{"compound": "m-hafnium dioxide", "system": "titanium interstitial (Ti_i), spin magnetic moments of 1 and 0 μB in charge states +3 and +2, respectively", "method": "hybrid DFT (HSE06)", "remark": "the spin is unsure; the host also self-traps holes; such values missed their lab check", "free-to-bound emission linewidth at 0 K (hole capture in charge state +2) [eV]": 0.46}
{"compound": "OH-terminated α-cristobalite SiO2(101) bearing 4.9 single Si–OH groups per square nanometer", "system": "surface O atom (bonded to H and Si, and to Ti of the adsorbate; 0.1 Å above the adsorbate-free surface's top heavy atom) beside intact adsorbed Ti(OEt)4, adsorbed at a surface density of 0.61 × 10¹⁴ per cm²", "method": "HSE06 ΔSCF on r2SCAN+rVV10 geometries", "remark": "its lab check passed, but had no case like this", "O 1s BE (vs. E_vac of the adsorbate-free surface, one-point calibration to experiment) [eV]": 538.56, "oxygen 1s core-electron binding energy shift (ΔCEBE) from the same level in the substrate [eV]": 0.61}
{"compound": "gaseous Ir(EtCp)⁺", "system": "cation of: (ethylcyclopentadienyl)iridium", "method": "ωB97M-V//ωB97X-D3(BJ)", "multiplicity of the electronic ground state": 2}
{"compound": "[SbOF(OH)4]2- (solvent: water)", "system": "octahedral structure, 2S + 1 = 1", "method": "B3LYP-D4/C-PCM with no outer waters", "highest harmonic vibrational frequency [cm-1]": 3792}
{"compound": "clean Mo(110) surface", "system": "reaction [C4H4N]* + MoO2Cl2 → Cl* + [C4H4N]MoO2Cl* at a full inhibitor layer of pyrrole (bound by pyrrole → C4H4N* + ½ H2; 4.6 per nm²), 1.54 nm² surface unit cell, gas-phase pressure of 10 Pa", "method": "transition-state theory on r2SCAN+rVV10", "remark": "not checked against measurements; from a constrained structure, not a true saddle; the adsorbed precursor is ionized, so this holds only at about one per cell; the product can fall back, so it assumes a further step that takes 1 s; with estimated vibrations", "log10 of the net rate per site in s⁻¹ at 250 °C, ignoring competing reactions": -9.3, "log10 of the net rate per site in s⁻¹ at 400 °C, ignoring competing reactions": -10.4, "log10 of the net rate per site in s⁻¹ at 550 °C, ignoring competing reactions": -11.1}
{"compound": "polar o-phase (Pca21) HfO2 (001) film with 6 layers of metal ions and vacuum on both sides", "system": "polar axis c, 1×2 cell, with 2 × (OH⁻ added on the positive face and H⁺ added on the negative face), doped with 1 Nb for Hf and 1 N for O per 52 Å² cell, dopants in the outermost cation layer at the polarization's negative face", "method": "r2SCAN on r2SCAN+rVV10 geometries", "remark": "not checked against measurements; sensitive to the arrangement of H", "vacuum-level offset of the doped film minus that of the undoped film (positively polarized surface relative to negatively polarized surface) [eV]": -1.30}
{"compound": "2×1-reconstructed Si(100) slab with both atoms of every dimer singly Cl-terminated", "system": "Si atom (in H2ISi; bonded to 2 H and I, and to Cl of the surface) of reacted SiH2I2 (split into ClH2ISi (with Cl from the slab, with no bond to the surface) and I (on Si)), adsorbed at a surface density of 0.85 × 10¹⁴ per cm²", "method": "HSE06 ΔSCF on r2SCAN+rVV10 geometries", "remark": "its lab check passed, but had no case like this; other products may be lower", "Si 2p3/2 BE (vs. E_vac of the adsorbate-free surface, one-point calibration to experiment) [eV]": 107.62, "silicon 2p3/2 core-electron binding energy shift (ΔCEBE) from the same level in the substrate [eV]": 2.55}
{"compound": "clean Ru(0001) surface", "system": "reaction Hf(NMe2)4 → C8H23HfN4* + H* (by C-H scission; Hf(NMe2)4 = tetrakis(dimethylamido)hafnium) at a full inhibitor layer of 2,2,6,6-tetramethyl-3,5-heptanedione (enol) (bound by Hthd → C11H19O2* + ½ H2; 1.9 per nm²), surface cell area 1.57 nm²", "method": "r2SCAN+rVV10", "remark": "not checked against measurements; a product has no bond to the surface, and might desorb", "reaction energy to the adsorbed products, relative to the separated reactants [eV]": 0.42}
{"compound": "clean Cu(111) surface", "system": "reaction Hf(NMe2)4 → Hf(NMe2)3* + NMe2* (Hf(NMe2)4 = tetrakis(dimethylamido)hafnium) at a full inhibitor layer of butylamine (bound by BuNH2 → C4H10N* + ½ H2; 6.1 per nm²), less one molecule per cell,, 1.48 nm² surface unit cell, gas-phase pressure of 10 Pa", "method": "transition-state theory on optB88-vdW//r2SCAN+rVV10", "remark": "not checked against measurements; a surface atom is drawn up, over an unknown barrier; from a constrained structure, not a true saddle; the final products' energy is unknown; the inhibitors move aside, over an unknown barrier; with estimated vibrations", "log10 of the net rate per site in s⁻¹ at 150 °C, ignoring competing reactions": -39.5, "log10 of the net rate per site in s⁻¹ at 250 °C, ignoring competing reactions": -33.0, "log10 of the net rate per site in s⁻¹ at 350 °C, ignoring competing reactions": -28.5}
{"compound": "PH3 adsorbed on the Co/Si-terminated CoSi2(110) surface", "method": "detailed balance with unit sticking on rev-vdW-DF2", "remark": "this method missed its lab check on binding energies", "log10 k_des(200 °C) in s⁻¹": 2.1, "log10 k_des(300 °C) in s⁻¹": 4.5, "log10 k_des(400 °C) in s⁻¹": 6.1}
{"compound": "single gas-phase pair of neutral Rh and Pb atoms", "system": "lowest-energy state found, with respect to the isolated atoms", "method": "scalar-relativistic PBE0", "remark": "not checked against measurements", "interaction energy at a separation of 0.9 Å [eV]": 484.3, "interaction energy at a separation of 1 Å [eV]": 307.2}
{"compound": "MnP-type nickel monosilicide", "system": "carbon interstitial migration, path: the lowest for long-range travel along one line", "method": "RPBE", "remark": "not checked against measurements", "migration barrier [eV]": 0.84}